First-principles data

Crystal  Symmetry  Theory  Compression modulus [GPa]
orthorhombic Co4AgZn5  #20  PBEsol  155
ZrFeBi  F-43m  PBEsol  120
BeMnF6  P21/c  r2SCAN  19
orthorhombic Zr2WMn2Fe  #63  r2SCAN  131